First-principles data

According to WC, substitutional Au on the Pt site (site 2 of 4) in Ni8Pt4Fe3Mn in Pmm2, No. 25 (25% Au) has a DOS within ~0.4 eV of E_F of 0.857 states/eV per atom, a spin polarisation in the vicinity of the Fermi level of -45.89 %, a total magnetization of the cell of 18.81 μ_B and a maximum atom-resolved spin moment of 3.297 μ_B.
According to rev-vdW-DF2, CdAt2 in P-3m1, No. 164 has a harmonic mean of the directional hole effective masses of 0.542 m₀, a Hill-averaged shear modulus G_H of 7.86 GPa, a VRH Young's modulus of 20.51 GPa, a single-crystal elastic constant C11 of 37.90 GPa and a single-crystal elastic constant C12 of 15.01 GPa.
At the HSE level, the Y2LaMg2(001) surface in Cmcm, No. 63 (8.2 Å film) (remark: doubtful: it includes the strain energy of another functional's geometry) shows a specific surface energy of 0.92 J m⁻².
According to r2SCAN+D4, substitutional Bi on the Se site (site 1 of 2) in ε-indium monoselenide in P-6m2, No. 187 (1 in 16) (remark: doubtful) has a total magnetization of the cell of 0.333 μ_B and a maximum atom-resolved spin moment of 0.033 μ_B.
At the HSE level, the InTa4Se4S4(001) surface in F-43m, No. 216 (5.2 Å film) shows a DOS within ~0.2 eV of E_F of 0.748 states/eV per atom.
At the SG4 level, a neutral N vacancy (next to 3 Hf, 1 Sc and 2 Zr) in ZrHf2ScN4 in P2/m, No. 10 (32-atom cell, from the pure elements) (remark: doubtful: it includes the strain energy of another functional's geometry) shows an energy of formation of 3.57 eV.
According to r2SCAN+D3(BJ), the (001) surface of CaSe2O5 in C2/c (10.7 Å film) has a CBM depth below vacuum of 3.01 eV.
At the PBEsol+DMFT level, Ba3CaFe2O9 in P-3m1 shows a largest persistent d-electron local moment in the paramagnet of 2.902 μ_B and a highest instantaneous on-site magnetic moment of the d electrons of 3.167 μ_B.
According to AM05, MgVO3 in Cmcm has a computed gap between the highest occupied and lowest unoccupied levels of 0.700 eV.
According to SG4, substitutional Cd on the Hg site in SnHgCa2 in Fm-3m, No. 225 (1 in 8) has a ΔE_sub of 0.50 eV.
At the GGA-PBEsol level, a neutral Zr vacancy (site 2 of 4) in Mo4Zr4CN7 in Pm, No. 6 (32-atom cell, from the pure elements) shows an energy of formation of 3.20 eV.
According to HSE, the (10-10) surface of RuZn2Si in P63/mmc (6.9 Å film) (remark: doubtful) has a work function φ of 4.08 eV.
At the optB86b-vdW level, IrCu8 in I4/mmm shows a DOS within ~0.2 eV of E_F of 0.453 states/eV per atom.
At the GGA-PBEsol level, the (100) surface of VW in Cmmm (10.7 Å film) shows a DOS within ~0.2 eV of E_F of 1.066 states/eV per atom, a spin polarisation in the vicinity of the Fermi level of 16.93 % and a maximum atom-resolved spin moment of 1.358 μ_B.
At the GGA-PBEsol level, a (001) film of Ir2O2F3 (about 11 Å thick (on the ordered crystal's own axes), with Br for the outermost F) shows a work function φ of 5.95 eV.
At the GGA-PBEsol level, the Al2AgZr2(100) surface in P4/mbm, No. 127 (9.9 Å film) shows a DOS within ~0.2 eV of E_F of 0.792 states/eV per atom.